DFT results

With PBEsol, we obtain for LaY2AlN [P4/mmm] (remark: doubtful: the cell and its end members may not have kept one structure) an energy of mixing from La3AlN and Y3AlN in the Pm-3m structure of 41.56 meV/atom.